DFT results

r2SCAN ΔSCF on r2SCAN+rVV10 geometries predicts that a C atom (in C4F6; bonded to 2 F and C) of reacted hexafluorobutadiene (inserted into a surface Ge-Si bond) on Si0.5Ge0.5(100) with Si–OH and Ge–H on every dimer, alternating sides along the dimer row (adsorption density 0.82 nm⁻²) (remark: its lab check passed, but had no case like this; one random arrangement of the alloy; other products may be lower; less sure, as electrons probably drifted into a level that the hole pulls down) has a C 1s core-level binding energy (CLBE, from the surface's pre-adsorption vacuum level, aligned to one measured peak) of 293.91 eV.
ωB97X-D3(BJ) gives the gas-phase protonolysis TS for Si(NH2)(OCH3)3 + NH3 → Si(NH2)2(OCH3)2 + CH3OH (on the singlet potential energy surface) a breaking Si–O bond length of 1.97 Å, a bond order (Mayer) of the Si–O bond undergoing cleavage of 0.66, a breaking H–N bond length of 1.25 Å, a bond order (Mayer) of the H–N bond undergoing cleavage of 0.50, an interatomic distance R(Si-N) of the incipient bond of 1.87 Å and a Mayer bond index for the forming Si-N bond of 0.84.
HSE06 gives interstitial hydrogen near the interface of an Al2O3 layer on In-terminated InAs(001) (0.1 Å into the amorphous Al2O3 from interface 2, the lower cation-terminated (001) face of InAs against Al2O3, bonded to 1 O at charge +1, bonded to 1 O at charge -1) (remark: one site in one model; includes a wider rearrangement of the stack; the H stays a proton, with its electrons on the stack's own atoms; a charge may be bound only by the small cell; an unsure charge correction; this method missed its lab check) an effective correlation energy U (negative for negative-U behavior), charge state 0 of -0.04 eV.
PBEsol on r2SCAN geometries gives Sc_i diffusion in hexagonal Ta5N6 (P6_3/mcm, No. 193) (remark: not checked against measurements; a lower path may be missing; may be a little too low, as the path may rely on the cell's periodic images) an in-plane migration barrier, (001) plane of 4.86 eV, an upper bound on the barrier to 3D long-range migration, E_m of 7.18 eV and a solution energy at the highest saddle point, relative to bulk Sc of 3.24 eV.
rev-vdW-DF2 gives an ordered monolayer of the phosphonic acid C8H19O3P (R-PO(OH)2 → RPO3H* + H*, R = octyl, H* on a surface anion) on bare β-Ga2O3(010) (3-molecule cell, 4.37 molecules/nm²) (remark: not checked against measurements; the uncoated surface has a lower, rebuilt form; protons moved, so the layer isn't quite the equation's product) an average reaction energy per adsorbate (uncoated surface and gas as reference, negative = favourable) of -3.78 eV and a grafting energy per unit area from the vapour onto the ungrafted surface (negative = favourable) of -16.5 eV/nm².
r2SCAN+rVV10 predicts that the reaction MoO2Cl2 → MoO2Cl* + Cl* (dissociative adsorption) on bare bixbyite In2O3(111) (1.78 nm² cell) (remark: not checked against measurements; the product has a lower form) has an energy change on going from the separated reactants to the product of -2.72 eV and a product energy referenced to the separated reactants, at the energetically preferred site found of -3.22 eV.
r2SCAN+rVV10 predicts that the band of the antisymmetric C-H stretch of CH3 bonded to Pt (2 modes per cell) at the reacting site after the step Pt(MeCp)Me3 → Pt(MeCp)Me2* + Me* on bare molybdenum (110) substrate (computational cell 1.1 nm² in area) (remark: such values missed their lab check in r2SCAN+rVV10; other bonds also changed, which the equation doesn't show; the product may have lower forms) has an intensity-weighted mean harmonic frequency of 3098 cm^-1, an anharmonic wavenumber estimated from a Morse potential of 2967 cm^-1 and a harmonic wavenumber with deuterium substituted for hydrogen of 2295 cm^-1.
r2SCAN ΔSCF on r2SCAN+rVV10 geometries predicts that a surface Hf atom (bonded to 6 O, and to Cl of the adsorbate; 2.4 Å below the adsorbate-free surface's top heavy atom) beside reacted HCl (split into Cl (on Hf) and H (on O)) on hydroxylated monoclinic HfO2(-111) slab carrying 2.3 terminal OH groups, 2.3 bridging OH groups and 2.3 H2O molecules per square nanometer of surface (adsorption density 0.76 nm⁻²) (remark: its lab check passed, but had no case like this; its calibration, in a metal, may not carry over; other products may be lower; less sure for a transition metal in a compound) has a Hf 4f7/2 core-level binding energy (CLBE, from the surface's pre-adsorption vacuum level, aligned to one measured peak) of 21.09 eV.
RPBE//r2SCAN+rVV10 gives the etch step XeF2(g) → F (on 1 Ru) + XeF (on 2 Ru) (XeF2 breaking its Xe-F bond) on clean Ru(10-10) slab (periodic surface cell, 0.92 nm² in area) (remark: not checked against measurements; its electronic state is in doubt; r2SCAN+rVV10's magnetism here may be an artefact) an energy change from the separated reactants to the product of -2.27 eV.
r2SCAN+rVV10 gives a C atom (bonded to 3 H and C; 3.5 Å above the adsorbate-free surface's top heavy atom; one of 3 alike) of intact adsorbed Si(OEt)4 on bare Cu(111) slab (adsorption density 0.67 nm⁻²) an interatomic distance between bonded C and H atoms of 1.09 Å and a C-C bond distance of 1.51 Å.
PBEsol gives the band of the rock of CH3 bonded to N (the lower in wavenumber of 2 such; one mode per cell) at the reacting site after the step (O)2Hf(NEtMe)2* + H2O → (O)2Hf(NEtMe)(OH)* + HNEtMe (earlier: Hf(NEtMe)4 binds at O-H and loses NEtMe as HNEtMe, then the grafted group loses NEtMe as HNEtMe to another O-H) on a-SiO2 surface at a coverage of 4.1 OH/nm² (computational cell 1.5 nm² in area) (remark: not checked against measurements; one small patch, and a learned potential made the glass; the product may have lower forms; rough, from few k-points) a sum of the two in-plane components of the infrared intensity per cell of 4.0 km/mol.
r2SCAN predicts that the P_In-Be_In associate in InP (charge +1, Cs symmetry, atom: the defect's P, with 4 P as neighbours) (remark: further local modes may be missing; the cell may be too small) has an on-site force constant along the stiffest axis (all other atoms fixed) of 11.6 eV/Å², an intermediate principal value of the onsite force-constant tensor Φ_ii (all other atoms clamped) of 11.2 eV/Å² and a minimum principal value of the onsite force-constant tensor Φ_ii (all other atoms clamped) of 11.0 eV/Å².
r2SCAN+rVV10//rev-vdW-DF2 predicts that the dissociation step *CHC(CF3)(O)O → *CF3C(O)O + *CH on the (100) facet of Ir (remark: not checked against measurements) has an energy of reaction with all species adsorbed separately of -1.23 eV.
collision-limit rate theory on r2SCAN-D4//ωB97X-D3(BJ) gives the gas-phase reaction Al(CH3CH(CH3)O)(CH3)2 + Si(OH)2(OSiH3)2 → Al(OSi(OH)(OSiH3)2)(CH3)2 + CH3CH(CH3)OH (second reactant: a molecular model of a geminal silanol; surface modeled: silica) (remark: not checked against measurements; no saddle was found, and the real rate may be far lower; the pair has a much lower bound form, so the molecule may stay on the site instead; the new group bends back onto the metal, which a surface may not allow) a log10 k_∞ at 100 °C (upper limit, k_∞ in cm³ molecule⁻¹ s⁻¹) of -9.6, a log10 k_∞ at 200 °C (upper limit, k_∞ in cm³ molecule⁻¹ s⁻¹) of -9.5, a log10 k_∞ at 300 °C (upper limit, k_∞ in cm³ molecule⁻¹ s⁻¹) of -9.5 and a log10 k_∞ at 400 °C (upper limit, k_∞ in cm³ molecule⁻¹ s⁻¹) of -9.5.
HSE06 on r2SCAN geometries predicts that an O atom (bonded to 2 Ga and 2 Zn; 3.27 Å from the defect) at an O vacancy (charge 0; the missing O was bonded to 2 Ga and 1 Zn; nearest metals Zn at 1.5 Å, Ga at 1.9 Å, Ga at 2.4 Å, Zn at 3.2 Å and Zn at 3.4 Å) in amorphous Ga-Zn-O with Ga:Zn = 1:2 (remark: such values missed their lab check; a learned potential made the glass) has an electric quadrupole coupling constant C_Q of the O-17 nucleus of 3.17 MHz.
RPBE on rescaled r2SCAN geometries predicts that one oxygen atom introduced into the amorphous Zr41Si11N48 structure (in one cell, at the most stable site, with nearby atoms Si 1.71, Zr 2.16, Zr 2.17 Å away, without zero-point energy) (remark: not checked against measurements; the glass itself settled at a site, which makes this unsure; a site's energy may be too low, if the glass itself settled; a most stable site has a host atom moved to another place, and a lower one may have been missed; a learned potential made the glass) has an absorption energy per atom at the most stable site relative to triplet-state O2 gas of -4.87 eV.